DFT results

Q: What does GW (G₀W₀@PBE) give for Hf3SiO8 [P-4m2, #115]?
A: The computed lowest direct band-gap energy E_dir is 3.244 eV.

Task: estimate the HSE06@PBE result for Y2GeSiO7 [Cm, #8] (+1.5% uniaxial deformation along [001]).
Answer: computed lowest direct band-gap energy E_dir 6.317 eV